Simulation summary

1. amorphous SiO2 slab with a surface OH density of 4.1 nm⁻² after a single ligand exchange between (NtBu)2(NMe2)2Mo and O-H* giving O-Mo(NtBu)2(NMe2)* and Me2NH, H2 adsorbed, cell footprint 1.45 nm²: r2SCAN+rVV10 (remark: not checked against measurements; one patch of a glass that a learned potential made; the slab has a lower form) molecular adsorption energy, E(surface + molecule) − E(surface) − E(molecule) -0.06 eV
2. Cu(111) (clean surface), RuO4 adsorbed on a full inhibitor layer of pyrrole (bound by pyrrole → C4H4N* + ½ H2; 4.0 per nm²), less one molecule per cell,, cell footprint 1.48 nm²: optB88-vdW//r2SCAN+rVV10 (remark: not checked against measurements) molecular adsorption energy, E(surface + molecule) − E(surface) − E(molecule) -2.76 eV
3. bare W(110), isopropanol adsorbed, 1.13 nm² cell: optB88-vdW//r2SCAN+rVV10 (remark: not checked against measurements) molecular adsorption energy, E(surface + molecule) − E(surface) − E(molecule) -1.09 eV
4. a-Si3N4 with 4.3 NH2/nm² and 4.3 NH/nm², methanethiol adsorbed, cell footprint 1.16 nm²: optB88-vdW//r2SCAN+rVV10 (remark: not checked against measurements; one patch of a glass that a learned potential made; the slab has a lower form) molecular adsorption energy, E(surface + molecule) − E(surface) − E(molecule) -0.67 eV
5. amorphous Si2N2O (1.7 NH2/nm², 3.4 OH/nm², 3.4 NH/nm²), aniline adsorbed, cell footprint 1.18 nm²: optB88-vdW//r2SCAN+rVV10 (remark: not checked against measurements; one patch of a glass that a learned potential made; the slab has a lower form) molecular adsorption energy, E(surface + molecule) − E(surface) − E(molecule) -0.92 eV
6. Ru(0001) (clean surface), tetrakis(dimethylamido)hafnium adsorbed on a full inhibitor layer of 3-hexyne (bound by hexyne → C6H9* + ½ H2; 3.2 per nm²), less one molecule per cell,, cell footprint 1.57 nm²: r2SCAN+rVV10 (remark: not checked against measurements; a better pose may have been missed) molecular adsorption energy, E(surface + molecule) − E(surface) − E(molecule) -0.70 eV
7. Pt(111) (clean surface), HfCl4 adsorbed on a full inhibitor layer of 3-hexyne (bound by hexyne → C6H9* + ½ H2; 3.0 per nm²), less one molecule per cell,, cell footprint 1.67 nm²: rev-vdW-DF2//r2SCAN+rVV10 (remark: not checked against measurements) molecular adsorption energy, E(surface + molecule) − E(surface) − E(molecule) -1.09 eV
8. amorphous HfO2 surface with an OH density of 6.7 nm⁻², MoCl5 adsorbed on a full inhibitor layer of ethanol (bound by EtOH + OH* → C2H5O* + H2O; 5.9 per nm²), cell footprint 1.19 nm²: r2SCAN+rVV10 (remark: not checked against measurements; one patch of a glass that a learned potential made) molecular adsorption energy, E(surface + molecule) − E(surface) − E(molecule) -0.69 eV
9. clean TiN(100), tetrakis(dimethylamido)hafnium adsorbed on a full inhibitor layer of bis(dimethylamino)dimethylsilane (bound by SiMe2(NMe2)2 → SiC4H12N* + C2H6N*; 1.1 per nm²), cell footprint 1.78 nm²: rev-vdW-DF2//r2SCAN+rVV10 (remark: not checked against measurements) molecular adsorption energy, E(surface + molecule) − E(surface) − E(molecule) -0.68 eV
10. bare amorphous Al2O3, methoxo(methyl)bis(methylcyclopentadienyl)hafnium adsorbed, 1.11 nm² cell: rev-vdW-DF2//r2SCAN+rVV10 (remark: this method missed its lab check on desorption; one patch of a glass that a learned potential made; the adsorbed molecule has a nearly broken bond) molecular adsorption energy, E(surface + molecule) − E(surface) − E(molecule) -2.49 eV
11. Mo(110) (clean surface), MoO2Br2 adsorbed on a full inhibitor layer of acetylacetone (enol) (bound by Hacac → C5H7O2* + ½ H2; 3.3 per nm²), less one molecule per cell,, cell footprint 1.54 nm²: optB88-vdW//r2SCAN+rVV10 (remark: not checked against measurements) molecular adsorption energy, E(surface + molecule) − E(surface) − E(molecule) -3.95 eV
12. native copper oxide modeled as Cu2O(100) with 5.6 bridging OH nm⁻², tetrakis(dimethylamido)hafnium adsorbed on a full inhibitor layer of aniline (bound by aniline + OH* → C6H6N* + H2O; 4.2 per nm²), cell footprint 1.43 nm²: HSE06-D3(BJ)//r2SCAN+rVV10 (remark: not checked against measurements) molecular adsorption energy, E(surface + molecule) − E(surface) − E(molecule) -0.75 eV